Computed values

Q: What does RPBE//rev-vdW-DF2 give for the reaction Ti(C6H6)2* → Ti(cyclo[CCHCHCHCHCH])(C6H6)* + H* on Si-terminated C54-TiSi2(111) precovered with 15.4 Si per nm² (lateral cell area: 1.82 nm²) (remark: the surface itself rearranges; the barrier may be too high, as the path starts above the reactants' lowest state; the layer is metastable; the barrier may be too low, as DFT didn't follow the whole path)?
A: The Ea from the adsorbed reactant is 1.23 eV.

Q: What does PBEsol ΔSCF on r2SCAN+rVV10 geometries give for a surface Al atom (bonded to 5 O, and to O of the adsorbate; 0.9 Å below the adsorbate-free surface's top heavy atom) beside the adsorbed product of the step OH* + MeSO3H → O3SMe* + H2O on hydroxylated α-Al2O3(0001), with 15.3 bridging OH per nm² (coverage 0.73 per nm²) (remark: its lab check passed, but had no case like this; its calibration, in a metal, may not carry over; the product may have lower forms)?
A: The Al 2p3/2 core ionization energy (relative to the vacuum level of the surface with no adsorbate, calibrated using one experimental peak) is 77.58 eV.

Q: What does DD-r2SCAN give for zirconium on the hafnium site in monoclinic hafnium dioxide (spin-polarized, total moment 0 μB at charge state 0 and 1 μB at charge state -1) (remark: the host also self-traps holes; such values missed their lab check)?
A: The vertical optical emission energy, defect to valence band, charge -1 before capture is 5.13 eV.

Task: estimate the r2SCAN+rVV10 result for the reaction Si-O + H2S → Si-SH + H-O of one molecule with one Si-O bond in amorphous-phase SiO₂ (prior to exposure to the molecule, single site chosen for low TS energy: bond length 1.63 Å, attacked Si bound to 4 O, leaving O bound to 2 Si at 117° to the bond) (remark: a learned potential made the glass).
Answer: Bader charge on Si at the site of attack 3.25 e and Bader charge of the leaving oxygen -1.62 e

Q: What does HSE06 on r2SCAN geometries give for an In atom (bonded to 5 O and 1 H; to 5 O without the defect; 2.39 Å from the defect) at interstitial H (charge -1; as H on metal; nearest metals Zn at 1.7 Å, Zn at 1.8 Å, In at 2.4 Å, In at 3.2 Å and Ga at 3.2 Å) in amorphous InGaZnO_x (In/Ga/Zn molar ratio 4/2/3) (remark: such values missed their lab check, which had only other elements; a learned potential made the glass; usually not the lowest form at this charge; includes a lasting rearrangement of the glass)?
A: The quadrupole coupling constant C_Q of ¹¹⁵In is -122 MHz.

Task: estimate the HSE06 result for a complex of nitrogen on the oxygen site and hydrogen at an interstitial site in B4 zinc monoxide (charge +1, spin 1/2, about Cs symmetry, nucleus: H with 1 N at 1.03 Å, part of the defect, 1.03 Å from the atom with the most spin).
Answer: isotropic ¹H HFCC a_iso -47.1 MHz, ¹H dipolar hyperfine coupling T (A∥ = a_iso + 2T) 24.6 MHz, atomic spin population (Voronoi partitioning) 0.051 electrons, atomic s spin population ρs (PAW sphere) -0.011 electrons and l = 1 component of the spin population in the atom's PAW sphere 0.008 electrons

Task: estimate the HSE06 (partly with r2SCAN force constants) + T-matrix result for lanthanum on the germanium site in zinc-blende GeSi in F4̄3m (ordered supercell, defect charge -1, La displaced from the lattice site, akin to a vacancy–interstitial complex) (remark: not checked against measurements; from a small supercell, whose images affect the defect strongly; the real, disordered material conducts heat much less well; rough, as an atom is too loosely held to be harmonic).
Answer: resonant frequency of phonon–defect scattering 0.95 THz

Q: What does HSE06-D3(BJ)//r2SCAN+rVV10 give for the reaction Al(acac)2* + F* → Al vacancy + AlF(acac)2(g) at a top Al atom (originally bonded to 5 F) on α-AlF₃(011̄2), 5c site (A = 1.92 nm² per surface cell) (remark: not checked against measurements; a state may be metastable)?
A: The E_des(etch product) is 4.86 eV.

Q: What does scalar-relativistic Hartree-Fock give for an isolated neutral Ca–Au atom pair (head-on approach along the lowest potential curve found, at the stated c.m. energy) (remark: not checked against measurements)?
A: The r_min(E = 1000 eV) is 0.634 Å and the r_min(E = 3000 eV) is 0.4476 Å.

Task: estimate the HSE06-D3(BJ)//r2SCAN+rVV10 with a ωB97M-V cluster correction result for the etch step (*N)2(*NH)Zr(NH2) + HCl(g) → (*N)2(*NH)ZrCl + NH3(g) (HCl replacing NH2; Zr in place of the reacting Si atom; the site also has a dative bond to *NH) on β-Si₃N₄(0001) with 6.0 × 10¹⁴ NH₂/cm² and 6.0 × 10¹⁴ NH/cm² (1.50 nm² slab model) (remark: not checked against measurements).
Answer: overall reaction energy (isolated reactants to isolated products) -1.48 eV, E(adsorbed products) − E(separated reactants) -1.89 eV and desorption energy E_des of the volatile product 0.41 eV

Task: estimate the detailed balance with unit sticking on r2SCAN+rVV10//rev-vdW-DF2 result for BHF₂ adsorbed on the Mo (321) facet (remark: the same calculation in rev-vdW-DF2 missed its lab check on binding energies).
Answer: desorption rate constant at 200 °C, log10(k/s⁻¹) 1.8, desorption rate constant at 300 °C, log10(k/s⁻¹) 4.3 and desorption rate constant at 400 °C, log10(k/s⁻¹) 6.1

Q: What does B2GP-PLYP-D3(BJ)//ωB97X-D3(BJ) give for the gas-phase dissociation HtBu-amd → CH3C(NH)NC(CH3)3 + tBu (parent molecule: N,N'-di-tert-butylacetamidine) (remark: not checked against measurements)?
A: The ΔE_diss(0 K) is 3.33 eV.